## Ti3FeIr2(101) in P4/mmm, 8.4 Å film
DFT-HSE06 results
remark: doubtful: it includes the strain energy of another functional's geometry
surface formation energy: 2.88 J/m2

## AsNbO4 in P-1
MS-B86bl results
calculated bandgap: 3.00 eV

## La3ZnN(11-20) in R-3c, 7.0 Å film
DFT-r2SCAN results
surface formation energy: 0.88 J/m2

## CsLiSeO4 in F-43m
DFT-PBEsol results
remark: without LO-TO splitting
maximum zone-center phonon frequency (no LO-TO splitting): 886 cm⁻¹

## IrCuAl2 in Cmme, Cd-on-Al substitution (Cd_Al) (12-fold site), 1 in 24
DFT-r2SCAN results
DOS within ~0.4 eV of EF: 0.057 states/eV per atom

## Ge2SSe in P3m1, Bi-on-Se substitution (Bi_Se), 1 in 9
vdW-DF-C09 results
DOS within ~0.4 eV of EF: 0.140 states/eV per atom

## AuCu2Zn(100) in I4/mmm, 5.6 Å film
DFT (LDA) results
DOS within ~0.2 eV of EF: 0.314 states/eV per atom

## BaPdO3(100) in C2/m, 19.5 Å film
MS0 results
calculated direct gap Eg,dir: 2.448 eV

## YRh2Sn(10-10) in P63/mmc, 11.5 Å film
DFT-r2SCAN results
surface formation energy: 1.71 J/m2

## SnGe11 in Pm, neutral Ge vacancy (V_Ge) (site 4 of 11), 24-atom cell, Sn-rich
DFT-PBEsol results
remark: doubtful: a label or description may not fit the structure that was computed
E_f: 1.49 eV

## V4MnAl in P4/mmm, Nb-on-vanadium substitution (Nb_V) (next to 4 Al, 1 Mn and 9 V), 1 in 16
DFT (LDA) results
remark: doubtful: it includes the strain energy of another functional's geometry
energy of substitution: 0.35 eV

## FeIr3Ga2(101) in P4/mmm, 11.4 Å film
optB88-vdW results
workfunction: 4.51 eV